hybrid DFT (HSE06) gives silver at the tin position (Ag(Sn)) in rutile tin dioxide (P42/mnm) a distance from the Ag atom to its nearest neighbour, O (charge +1) of 2.01 Å, a displacement of the Ag atom from the lattice site (charge +1) of 0.00 Å, a distance from the Ag atom to its nearest neighbour, O (charge 0) of 2.02 Å, a displacement of the Ag atom from the lattice site (charge 0) of 0.00 Å, a distance from the Ag atom to its nearest neighbour, O (charge -1) of 2.12 Å and a displacement of the Ag atom from the lattice site (charge -1) of 0.00 Å.
RPBE on r²SCAN+rVV10 geometries predicts that single Rh atom on free-standing ML 1H-MoSe2 with one empty Se column (remark: the same calculation in r2SCAN+rVV10 missed its lab check) has a binding energy (at its deepest site, against the free atom, positive if bound) of 3.84 eV and an energy relative to an adatom on the pristine sheet (at its deepest site) of -1.73 eV.
DFT (PBEsol) gives P42/nmc-phase HfO2 with 50% Zr on the cation sublattice, dopants filling neighbouring cation planes one by one, the planes normal to the c axis of the polar phase (fully relaxed Hf16Zr16O64 supercell) (remark: the same calculation in r2SCAN+rVV10 missed its lab check) an energy relative to the polar Pca21 phase of 50.6 meV per formula unit.
ωB97M-V/SMD//B3LYP-D4 predicts that the first transition state in the aqueous cleavage of the Si-O bond of Si(OH)3-OZr(OH)3 (a cluster model of a silicate of Zr) by F⁻ (3 further explicit waters, etchant at 1 mol/L, associative path; at this point: Si-F forms) has a Si-O Wiberg bond order (bond to the leaving group) of 0.62, an intrinsic atomic orbital charge on the central Si of 1.91 e, an intrinsic atomic orbital charge on the leaving O of -0.84 e and a Si-F Wiberg bond order (forming bond) of 0.21.
rev-vdW-DF2 gives the surface reaction MoOCl4* + Zn* ⟶ MoOCl3* + ZnCl* on the Mo(110) slab (remark: this method missed its lab check; only an estimate, as no saddle converged) an activation barrier from the separately adsorbed reactants of 0.11 eV.
DFT (PBEsol) predicts that RP-phase Sr4Ti3O10 ((001) film at +0.5% biaxial strain, space group Cmc21, the ideal Ruddlesden-Popper cell's axes a ≤ b) (remark: not checked against measurements; functionals disagree on whether it's polar; the cell is polar, so this may be a frozen ferroelectric's response; its symmetry isn't settled) has an ionic polarization from formal charges of 4.5 μC/cm².
r²SCAN with semicore states gives an O atom (bonded to 4 In at 2.10 to 2.32 Å) in amorphous In-Ga oxide (In:Ga = 1:1) (defect-free, quenched sample 4) (remark: such values missed their lab check; a learned potential made the glass; the sign means little, as η is near 1) a quadrupole coupling C_Q of ¹⁷O of -1.40 MHz.
transition-state theory with Eckart tunneling on PBE0-D3(BJ)//ωB97X-D3(BJ) gives the gas-phase ligand exchange Cu(iPr-amd) + BH3 → CuH + BH2N(C(CH3)(NCH(CH3)2))(CH(CH3)2) (iPr-amd: N,N'-diisopropylacetamidinate) (remark: not checked against measurements; in ωB97M-V at 300 °C it's limited by collisions, so only an upper bound; overstated, as the saddle lies below the reactants; the pair may be trapped as a complex) a log10 of the rate constant in cm³ molecule⁻¹ s⁻¹ (100 °C, high-pressure limit) of -9.2, a log10 of the rate constant in cm³ molecule⁻¹ s⁻¹ (200 °C, high-pressure limit) of -9.2, a log10 of the rate constant in cm³ molecule⁻¹ s⁻¹ (300 °C, high-pressure limit) of -9.1 and a log10 of the rate constant in cm³ molecule⁻¹ s⁻¹ (400 °C, high-pressure limit) of -9.1.
DD-PBE0 predicts that interstitial F in a-InGaZnO4 at a reduced density of 5.53 g/cm³ (fluoride site in the -1 state, F–cation distances 2.01 Å (Ga) and 2.26 Å (In), E_F at the CB edge, ref. ½F2) (remark: a learned potential made the glass; not checked against measurements; one site in one model) has a formation energy (charge -1) of -3.83 eV.
binary-encounter-Bethe (BEB) theory on Hartree-Fock orbitals with an ωB97M-V threshold predicts that gaseous SiFClI (name: chlorofluoroiodosilyl radical) (remark: not checked against measurements) has an electron-impact ionization rate coefficient (Maxwellian electrons, kT = 2 eV) of 3.9e-16 m³/s, an electron-impact ionization rate coefficient (Maxwellian electrons, kT = 3 eV) of 2.9e-15 m³/s, an electron-impact ionization rate coefficient (Maxwellian electrons, kT = 5 eV) of 1.8e-14 m³/s and an electron-impact ionization rate coefficient (Maxwellian electrons, kT = 10 eV) of 8.7e-14 m³/s.
r²SCAN+rVV10 gives an isolated slab with 4 metal-atom layers built from bulk ferroelectric Pca21 HfO2 in the (100) orientation (polar c axis, coverage of 2 H2O per 25 Å² on each face) (remark: the same calculation in HSE06 missed its lab check; sensitive to the arrangement of H; the k-mesh can miss a band edge) an ionisation energy (from the bulk band edge, mean of both faces) of 5.87 eV.
DD-PBE0 on HSE06 geometries gives Sb on Si's site in α-quartz SiO2 (P3221) (charge 0, spin 1/2, about C1 symmetry, nucleus: O with 1 Si at 1.63 Å and 1 Sb at 1.99 Å, 1.99 Å from the atom with the most spin) (remark: the sign means little, as η is near 1) a quadrupole coupling eQVzz/h of ¹⁷O of 4.93 MHz.